Task: estimate the r2SCAN+SOC result for the In3Cu2Au3Pd (10-10) surface (#189) (film 19.8 angstroms in thickness) (remark: doubtful: it includes the strain energy of another functional's geometry).
Answer: surface energy 1.0 J/m^2

Q: What does EAM (force field) give for the Al5Fe2Ti (100) surface (#139) (film 5.9 angstroms in thickness)?
A: The surface energy is 1.2 J/m^2.

Task: estimate the r²SCAN result for the FeMn2 (100) surface (#12) (film 4.3 angstroms in thickness) (remark: doubtful: it includes the strain energy of another functional's geometry).
Answer: surface energy 3.6 J/m^2

Q: What does HSE06 give for the InWO4 (010) surface (#65) (film 10.5 angstroms in thickness) (remark: doubtful: it includes the strain energy of another functional's geometry)?
A: The surface energy is 0.8 J/m^2.